free-standing cubic (P-43m) ZrO2(111) slab with 5 cation layers, at +3% biaxial strain, bare, held to its symmetry | r2SCAN+rVV10 (remark: this method missed its lab check; keeps its phase only while its symmetry is held) | expansion (+) or contraction (−) of the 1–2 cation layer spacing relative to bulk (numbering starts at the face the polarization points toward) -1.4 % | expansion (+) or contraction (−) of the 2–3 cation layer spacing relative to bulk (numbering starts at the face the polarization points toward) 0.2 % | expansion (+) or contraction (−) of the 3–4 cation layer spacing relative to bulk (numbering starts at the face the polarization points toward) 0.1 % | expansion (+) or contraction (−) of the 4–5 cation layer spacing relative to bulk (numbering starts at the face the polarization points toward) -1.4 %
unsupported (011) nanosheet comprising 8 cationic layers of m-HfO2 (P21/c), H2O adsorbed on both faces, 4 per 37 Å² on each | r2SCAN+rVV10 (remark: not checked against measurements) | cation interlayer relaxation Δd_1,2 vs. bulk (counted from the surface inward, top and bottom averaged) 2.9 % | cation interlayer relaxation Δd_2,3 vs. bulk (counted from the surface inward, top and bottom averaged) -0.9 % | cation interlayer relaxation Δd_3,4 vs. bulk (counted from the surface inward, top and bottom averaged) 1.8 % | cation interlayer relaxation Δd_4,5 vs. bulk (counted from the surface inward, top and bottom averaged) -0.3 %